Computed values

Q: What does HSE06 ΔSCF on r²SCAN+rVV10 geometries give for a surface Hf atom (bonded to 6 O, and to Cl of the adsorbate; 1.3 Å below the adsorbate-free surface's top heavy atom; one of 3 alike) beside reacted SiMe2Cl2 (split into C2H6ClSi (on Hf and O) and Cl (on Hf)) on bare m-HfO2(-111) surface (adsorbed at a surface density of 0.76 × 10¹⁴ per cm²) (remark: its lab check passed, but had no case like this; its calibration, in a metal, may not carry over; other products may be lower; less sure for a transition metal in a compound)?
A: The Hf 4f7/2 core ionization energy (relative to the vacuum level of the surface with no adsorbate, calibrated using one experimental peak) is 21.68 eV.